compound & symmetry & case & functional & remark & γ$_{surf}$ [J/m^2] \\
\hline
RuBeSi & I4mm & (001) surface & DFT (r2SCAN) & - & 2.32 \\
Ti$_{2}$MoCu(001) surface & P4/nmm, no. 129 & - & DFT (r2SCAN) & - & 1.48 \\
Ba4GaAl5MoO16 & I-4m2 & (110) surface & DFT (PBEsol) & may be polar & 1.09 \\
MgRuN$_{2}$(320) surface & Pna2$_{1}$, no. 33 & - & DFT (r2SCAN) & - & 1.05 \\
SmBi$_{8}$(01-13) surface & P-3m1, no. 164 & - & r²SCAN+rVV10 & - & 0.30 \\
CaYTa$_{2}$O$_{3}$N$_{3}$(10-14) surface & R3, no. 146 & - & DFT (r2SCAN) & - & 1.57 \\
KSbP$_{2}$S$_{6}$(10-1) surface & P2$_{1}$, no. 4 & - & DFT (r2SCAN) & - & 0.10 \\
TaNi2B2 & I4/mmm & (103) surface, no spin & DFT (PBEsol) & - & 3.04 \\